A Te substitutional next to the C interstitial in c-Si (total magnetic moment 1 μB for q = +1 and 0 μB for q = 0) was studied in DD-r2SCAN, where its transition level above valence band (+1/0) equals 0.60 eV and its transition level below conduction band (+1/0) equals 0.55 eV.

A substitutional Ni impurity at the Ti site in anatase (TiO₂) (charge -1, spin 1/2, about D2d symmetry, nucleus: Ti with 6 O at 1.85 to 1.99 Å, 3.75 Å from the atom with the most spin, mean of 4 alike) was studied in HSE06 hybrid DFT, where its net spin on the atom (in its Voronoi cell) equals 0.011 electrons and its net d spin on the atom (in its PAW sphere) equals 0.012 electrons.

The recoil ejection of HfCl2 from the surface of reconstructed clean monoclinic HfO₂(001) after O → 2 Cl replacement at a density of 5.7 per nm² (Hf at z_top − 1.98 Å (z_top = highest atom), HfCl₂ kicked as one unit along the outward normal, bonded to the surface via 1 Hf-O and 2 Hf-Cl, A = 1.06 nm², T = 0 K) was studied in RPBE on r2SCAN geometries (remark: not checked against measurements), where its frozen-atom removal energy (to take neutral HfCl2 far away with every atom frozen) equals 9.94 eV.

A C atom (in C4H13N2OSi; bonded to 3 H and N; one of 4 alike) of the adsorbed product of the step O-SiH(NMe2)2* + H2O2 → O-Si(NMe2)2(OH)* + H2O (earlier: SiH(NMe2)3 binds at O-H and loses NMe2 as HNMe2) on α-cristobalite SiO2(101) with 4.9 single silanols per nm² (coverage 0.61 per nm²) was studied in HSE06 ΔSCF on r2SCAN+rVV10 geometries (remark: its lab check passed, but had no case like this; the product may have lower forms), where its core-level C 1s binding energy (from the vacuum level of the adsorbate-free surface, calibrated to one measured line) equals 291.37 eV.

Within DD-r2SCAN, a substitutional C impurity at the N site next to a N-site vacancy in beta-Si₃N₄ (N sites: CN = 3 to Si, d_avg = 1.74 Å, and CN = 3 to Si, d_avg = 1.74 Å, M = 1 μB (q = -1), 0 μB (q = -2), metastable at q = -1) (remark: the pair isn't bound at some charges) is found to have a mass-weighted displacement ΔQ between the charge states (-1/-2) of 1.98 amu^½ Å and a largest displacement of an atom between the charge states (-1/-2) of 0.25 Å.

A substitutional Y impurity at the Al site next to a substitutional Zn impurity at the Al site in sapphire (Al₂O₃) (charge 0, spin 1/2, about C1 symmetry, nucleus: Al with 6 O at 1.82 to 1.98 Å, 1.98 Å from the atom with the most spin) was studied in DD-PBE0 on HSE06 geometries, where its quadrupole coupling eQVzz/h of ²⁷Al equals -4.27 MHz and its net spin on the atom (in its Voronoi cell) equals -0.007 electrons.

Within HSE06 hybrid DFT, the nitrogen-vacancy–fluorine complex near the interface of Si₃N₄-capped polar GaN (1.4 Å inside the a-Si₃N₄ layer, measured from interface 2 with the N-face (0001̄) of GaN) (remark: one site in one model) is found to have a net spin moment (charge state +2) of 0.00 μB, a length of the F atom's shortest bond, to Si (charge state +2) of 1.727 Å and an intrinsic atomic orbital (IAO) charge of the F atom (charge state +2) of -0.42 e.

adsorbed Mo(CO)₆ on clean GaN(101̄0) (non-dissociative adsorption, θ = 1.01 nm⁻²) was studied in r2SCAN+rVV10 (remark: not checked against measurements), where its adsorption energy (negative if bound) equals -2.19 eV.

The ligand transfer F* + MoO2Cl2 → Cl* + MoO2FCl, which hands Cl to a top Zn atom (originally bonded to 4 F and 1 O) on fluorinated w-ZnO(101̄0) (11.9 F/nm²) (surface area of 1.34 nm² per cell) was studied in transition-state theory on RPBE//r2SCAN+rVV10 (remark: r2SCAN+rVV10 missed its lab check on barriers; a lower path may exist; other bonds change too; the surface is metastable, as it has a lower form), where its log10 of the rate of crossing the barrier in s⁻¹ (from the gas at 1 Torr, per free site, 150 °C) equals -10.5, its log10 of the rate of crossing the barrier in s⁻¹ (from the gas at 1 Torr, per free site, 250 °C) equals -8.4 and its log10 of the rate of crossing the barrier in s⁻¹ (from the gas at 1 Torr, per free site, 350 °C) equals -7.0.

Within r2SCAN ΔSCF on r2SCAN+rVV10 geometries, a C atom (in C2H6Al; bonded to 3 H and Al, and to Rh of the surface) of the adsorbed product of the step AlMe3 → AlMe2* + Me* on pristine rhodium (111) substrate (adsorption density 1.01 nm⁻²) (remark: not checked against measurements; the product may have lower forms) is found to have a core-level C 1s binding-energy shift (relative to C bonded to 3 H and Al in gaseous AlMe3, after adding the adsorbate-free surface's work function) of -0.74 eV, an initial-state part of the C 1s shift (relative to C bonded to 3 H and Al in gaseous AlMe3, after adding the adsorbate-free surface's work function) of 2.31 eV and a final-state (screening) part of the C 1s shift (relative to C bonded to 3 H and Al in gaseous AlMe3, after adding the adsorbate-free surface's work function) of -3.05 eV.

An O atom (bonded to 2 In and 1 Ga; 3.28 Å from the defect) at an O vacancy with one H 3.5 Å away (charge -1; as H on metal; the missing O was bonded to 3 In and 1 Zn; the metals nearest to the vacant site are In at 1.9 Å, In at 2.2 Å, In at 2.2 Å, In at 2.4 Å and Zn at 2.9 Å) in amorphous indium gallium zinc oxide with an atomic ratio of In:Ga:Zn = 4:2:3 was studied in r2SCAN meta-GGA (remark: not checked against measurements; a learned potential made the glass; it may ionize in a larger cell; metals trap two of the electrons, and in HSE06 such forms are almost never as stable as charge +1; without the cell's charged background, about 0.2 eV higher per unit of positive charge; with the core hole its sign may differ), where its initial-state O 1s binding-energy shift (relative to its element's mean in the defect-free film) equals 0.17 eV and its initial-state O 1s binding-energy shift (relative to the same atom without the defect) equals -0.12 eV.

Within DFT (PBEsol), the band of the bend of GeH bonded to three Ge (one mode per cell) at the reacting site after the step SiH2Cl2(g) → SiHCl2* + H* (at the two atoms of one dimer (bare Ge and bare Ge)) on bare germanium (001) surface with a 2×1 reconstruction (in-plane cell area of 2.6 nm²) (remark: not checked against measurements; the product may have lower forms) is found to have an infrared intensity (per cell, field normal to the surface) of 0.2 km/mol.

N₂H₄(ads) on Ru(101̄5) with an initial acetylacetonate coverage of 1.8 per nm² (1.69 nm² cell, acac: acetylacetonate) was studied in rev-vdW-DF2, where its shortest bond from adsorbate N to surface Ru equals 2.17 Å, its longest N-H bond length within the adsorbate equals 1.06 Å and its N-N bond length within the adsorbate equals 1.47 Å.